DFT results

1. hydrolytic Si–N scission mediated by aqueous H3PO4 in a Si(NH2)2F-NHSiH3 cluster representing silicon nitride, with 3 extra explicit water molecules and 1 M etchant, via an associative route: LC-ωPBE-D3(BJ)/SMD//B3LYP-D4 (remark: this method missed its lab check) Gibbs energy of the sixth intermediate relative to the separated reactants (adduct, 25 °C) -46.4 kJ/mol, Gibbs energy of the seventh transition state relative to the separated reactants (2 H transfers, 25 °C) -41.5 kJ/mol, Gibbs energy of the seventh intermediate relative to the separated reactants (adduct, 25 °C) -86.7 kJ/mol, Gibbs energy of the eighth transition state relative to the separated reactants (Si-N breaks, 25 °C) -45.0 kJ/mol, Gibbs energy of the product complex relative to the separated reactants (25 °C) -92.7 kJ/mol
2. C6H6(ads) layer on Mo2N(001) (β phase, Mo/N-term.), slab area 1.08 × 10⁻¹⁴ cm² per cell: r²SCAN+rVV10//rev-vdW-DF2 (remark: not checked against measurements; at best metastable in rev-vdW-DF2) mean adsorption energy per adsorbate (negative if bound) (2.8 per nm²) -1.97 eV
3. 180° ferroelectric domain wall parallel to (010) in the polar orthorhombic (Pca2_1) phase of HfO2, wall preserving the tetragonal pattern but offsetting the polar layers by half a cell, Δa/a = -1.5% and Δb/b = 0% at right angles to the polar axis: HSE06 on r²SCAN+rVV10 geometries (remark: not checked against measurements) calculated band gap (of a single domain, on the supercell's k-mesh) 6.12 eV, calculated band gap (with the walls, on the supercell's k-mesh) 6.06 eV, valence band edge relative to a single domain's 0.07 eV, conduction band edge relative to a single domain's 0.01 eV
4. reaction Nb(CH3)3Cl2(g) + Si3H8(g) → NbSi2(s) + SiCl2(g) + 5/2 H2(g) + 3 CH4(g): RPBE//rev-vdW-DF2 (remark: this method missed its lab check, putting depositions too far uphill) electronic reaction energy -3.33 eV, reaction free energy with each gas at 1 bar (200 °C) -5.42 eV, reaction free energy with each gas at 1 bar (300 °C) -5.86 eV, reaction free energy with each gas at 1 bar (400 °C) -6.29 eV
5. InP (indium phosphide), P–O defect pair (P(In)–O(P)), most stable geometry for each charge state: HSE (remark: an unsure charge correction) relaxation volume (charge +3, Fermi level at the valence band top) 4.1 Å³, relaxation volume (charge +3, Fermi level at the conduction band bottom) 46.7 Å³
6. amorphous In-Ga-Zn oxide (In:Ga:Zn = 4:2:3), O atom (bonded to 2 In and 1 Zn; 1.76 Å from the defect) at interstitial H (charge -1; as a hydroxyl; nearest metals Zn at 2.5 Å, Zn at 2.5 Å, In at 2.6 Å, In at 2.9 Å and In at 3.0 Å): LAK on r²SCAN geometries (remark: such values missed their lab check; a learned potential made the glass; it may ionize in a larger cell; metals trap two of the electrons, and in HSE06 such forms are almost never as stable as charge +1) quadrupole coupling C_Q of ¹⁷O 3.00 MHz
7. Si, substitutional Pd atom (Pd(Si)), charge -1, spin 1/2, about C1 symmetry, nucleus: Pd with 4 Si at 2.31 to 2.36 Å, part of the defect and with the most spin: HSE (remark: not the lowest state that a search found; the ground state is unsure) net spin on the atom (in its Voronoi cell) 0.220 electrons, net s spin on the atom (in its PAW sphere) -0.001 electrons, net p spin on the atom (in its PAW sphere) 0.033 electrons, net d spin on the atom (in its PAW sphere) 0.089 electrons
8. amorphous indium-gallium oxide (3:1 In:Ga), O atom (neighbours Ga at 1.91 Å (which has 4 O), Ga at 1.98 Å (4 O), In at 2.23 Å (5 O), In at 2.27 Å (5 O)), pristine structure from quench run 1: r²SCAN ΔSCF (remark: not checked against measurements; a learned potential made the glass) core-level O 1s binding-energy shift (relative to its element's mean in the defect-free film) 0.95 eV
9. beta-Si3N4 in P63/m, O–O defect pair (O(i)–O(N)), most stable geometry for each charge state: r²SCAN (remark: not checked against measurements) lowest principal value of the elastic dipole (positive if it expands the crystal) (charge -1, Fermi level at the valence band top) -2.6 eV, middle principal value of the elastic dipole (positive if it expands the crystal) (charge -1, Fermi level at the valence band top) -0.8 eV, highest principal value of the elastic dipole (positive if it expands the crystal) (charge -1, Fermi level at the valence band top) 12.3 eV
10. amorphous 1:3:2 indium-gallium-zinc oxide, O atom (neighbours Ga at 1.86 Å (which has 3 O), Zn at 2.08 Å (4 O), In at 2.29 Å (6 O), In at 2.47 Å (6 O); 2.44 Å from the defect) at an O vacancy holding one H (charge +1; as H on metal; the missing O was bonded to 1 In and 3 Ga; nearest metals Ga at 1.6 Å, Ga at 2.3 Å, In at 2.4 Å, Ga at 2.5 Å and Ga at 3.1 Å): LAK ΔSCF on r²SCAN geometries (remark: not checked against measurements; a learned potential made the glass; without the cell's charged background, about 0.2 eV higher per unit of positive charge) core-level O 1s binding-energy shift (relative to its element's mean in the defect-free film) -0.09 eV
11. bare RuAl(110), surface Ru atom (bonded to 6 Al and 4 Ru, and to 2 I and Ti of the adsorbate; 0.4 Å above the adsorbate-free surface's top heavy atom) beside intact adsorbed TiI4, coverage 1.00 per nm²: r²SCAN on r²SCAN+rVV10 geometries (remark: partly dissociated, with a bond stretched by over 18%; at best metastable, as a reacted form is lower) Bader charge of Ru (ground state) -1.26 e, Bader charge of Ru (with the core hole, counting its charge) -1.15 e
12. short-circuited TaN(001)/HfO2(001)/TaN(001) heterostructure with HfO2 in the polar orthorhombic phase (Pca2_1), film thickness 8 cation planes, misfit strain taken up by rock-salt TaN, sharp interfaces, no domain walls, P measured from cubic fluorite: PBEsol with a finer k-mesh on r²SCAN+rVV10 geometries (remark: the same calculation in r2SCAN+rVV10 missed its lab check; the electrode is strained by up to 6.4%; an electrode reconstructed; includes any change in the interface's bonding) change in the electron barrier on polarization switching (pointing away from the electrode minus toward it) 0.68 eV
13. calcium–cesium neutral-atom pair in isolation, energetically lowest electronic state obtained: scalar-relativistic r²SCAN highest occupied orbital energy (0.25 Å apart) -4.63 eV, highest occupied orbital energy (0.3 Å apart) -5.27 eV, highest occupied orbital energy (0.35 Å apart) -4.51 eV, highest occupied orbital energy (0.4 Å apart) -4.78 eV, highest occupied orbital energy (0.45 Å apart) -4.33 eV, highest occupied orbital energy (0.5 Å apart) -3.76 eV
14. loss of a C atom from CHC* to give CH* + C* on an Al-terminated θ-CuAl2(001) slab: r²SCAN+rVV10//rev-vdW-DF2 (remark: not checked against measurements; the surface itself rearranges) reaction energy (each species adsorbed separately) -0.64 eV
15. gas-phase reaction TeH(nPr) → TeH2 + propene: PBE0-D3(BJ) magnitude of the transition state's imaginary frequency 141 cm-1, C-H distance in the transition state (breaking bond) 1.130 Å, Te-C distance in the transition state (breaking bond) 3.727 Å, Te-H distance in the transition state (forming bond) 2.450 Å
16. Te_Se in free-standing monolayer 1T-HfSe2: HSE (remark: such sites, shapes and spins missed their lab check) net spin moment (charge 0) 0.0 μB, distance from the Te atom to its nearest neighbour, Hf (charge 0) 2.89 Å, Bader charge of the Te atom (charge 0) -0.92 e